Task: estimate the HSE result for CsLiTeCl6 (space group No. 149).
Answer: computed largest gap near EF 3.907 eV and computed highest occupied to lowest unoccupied eigenvalue gap 3.907 eV

Q: What does HSE06+D3(BJ) give for YSc2H3I6 (space group No. 8)?
A: The bulk elastic modulus is 34 GPa.